Simulation summary

TiAgIn, (11-20) film, about 9 Å thick, with Mg for the outermost Ag / hybrid DFT (HSE06) / magnetization M 0.56 μB/atom
vanadium molybdenum gallium carbide (VMo3Ga2C2) [P3m1], point defect Ga(V)⁰, supercell of 32 atoms / DFT (PBEsol) / density of states within about 0.4 eV of the Fermi energy 0.563 states/eV per atom
barium iridium oxide (Ba2IrO4) [I4/mmm], point defect V(Ir)⁰, pure-element reservoirs, 35-atom supercell / DFT (r2SCAN) / ΔE_f 1.37 eV
In3AlAs3Sb [Pmm2], S substituting for Sb, 1 in 4 / DFT (r2SCAN) / a-axis lattice constant 4.303 Å / unit-cell edge length b 8.571 Å / c-axis lattice parameter 6.140 Å / average nearest-neighbor distance at the 4-coordinate dopant site 2.600 Å / volumetric strain based on volume per atom -1.008 %
CdCu2GeS2Se2 [Fmm2] / hybrid DFT (HSE06) / a-axis lattice constant 7.966 Å / unit-cell edge length b 8.029 Å / c-axis lattice parameter 10.88 Å / mass density 5.101 g/cc / avg. NN distance r_NN 2.342 Å / mean interatomic distance between copper and its 4 nearest neighbouring atoms 2.388 Å
calcium ruthenium silicide (Ca2RuSi2) [C2/m], (010) face, film thickness 8.5 Å / hybrid DFT (HSE06) / work function Φ 3.28 eV
intermetallic HfMn4Ga [F-43m], point defect Ge(Ga), 1/4 substitution / DFT (r2SCAN) (remark: doubtful: the cells may be in different spin or electronic states, so their differences needn't come from the stated change) / a-axis lattice constant 6.986 Å / average nearest-neighbor distance at the 16-coordinate dopant site 2.932 Å / volumetric strain based on volume per atom 8.506 %
Pd4S3Se2Te3 [P1] / rVV10 / formation energy -0.26 eV per atom
strontium iridium copper silicide (Sr2Ir2CuSi3) [Amm2] / BEEF-vdW (remark: doubtful: it includes the strain energy of another functional's geometry) / formation energy -0.64 eV per atom
Ga4NP2As [Cm], C substituting for N, 1 in 4 / PBEsol+D3(BJ) / computed occupied-unoccupied gap 0.000 eV
intermetallic Cu7Zn2, (10-10)-oriented film, thickness ~12 Å, Au replacing the outermost Cu atoms / HISS / density of states within about 0.2 eV of the Fermi energy 0.215 states/eV per atom
intermetallic MnFe2Co2 [Fmmm] / MEAM (force field) / Voigt–Reuss–Hill shear modulus 70.83 GPa / VRH Young's modulus 188.2 GPa / Hill-averaged Poisson ratio 0.328 / polycrystalline longitudinal sound velocity 5.824 km/s / transverse sound velocity v_t of the polycrystalline aggregate 2.944 km/s / Debye temperature Θ_D from the average sound velocity 434.6 K